[r2SCAN] Ti2CoGa intermetallic (P4/mmm, #123): density of states within about 0.4 eV of the Fermi energy = 0.939 states/eV per atom
[r2SCAN] Nb3As2P(010) surface (Imm2, #44), 15.2 Å slab: mean nearest-neighbour distance = 2.542 Å, slab thickness d between the centres of the outermost atoms = 13.90 Å, shortest interatomic contact = 2.408 Å